MS-PBEl gives Mo5Nb [P4/mmm] a V/N of 16 Å3/atom.
LDA predicts that CoVSi [F-43m] (biaxially strained by +1.6% in the (001) plane) has a ΔE vs. the undeformed cell of 7.672 meV/atom and an average in-plane stress (σxx + σyy)/2 (tensile > 0) of 6.075 GPa.
PET-OMAD-S (machine-learned potential) predicts that HfSiSe [P4/nmm] has a second-order elastic constant C44 of 85.72 GPa, a Poisson's ratio (Voigt–Reuss–Hill average) of 0.232, a polycrystalline longitudinal sound velocity of 4.894 km/s, a transverse sound velocity vt of the polycrystalline aggregate of 2.890 km/s and a θD from elastic constants of 366.4 K.
PBEsol+DMFT predicts that AgNiIrBa [R3m] has a largest lasting magnetic moment of any d shell in the paramagnetic regime of 0.222 μB, a largest unscreened (instantaneous) d-shell local moment of 1.018 μB and an effective mass enhancement of 1.379.
PET-OMAD-S (machine-learned potential) predicts that Cs2MgSiS4 [I-42m] (remark: without LO-TO splitting) has a maximum zone-center phonon frequency (no LO-TO splitting) of 493 cm-1.
r2SCAN gives GaAl4Sb2As3 [R3m] a ΔEf of -0.4 eV/atom.
PBEsol predicts that NbCa5O6 [C2/m] (remark: without LO-TO splitting) has a maximum zone-center phonon frequency (no LO-TO splitting) of 434 cm-1.
rigid-ion Morse (force field) predicts that thortveitite (Sc2Si2O7) [C2/m] (+3% biaxial strain in the (100) plane, other dimensions held) has a ΔE vs. the undeformed cell of 25.15 meV/atom and an average in-plane stress (σxx + σyy)/2 (tensile > 0) of 10.75 GPa.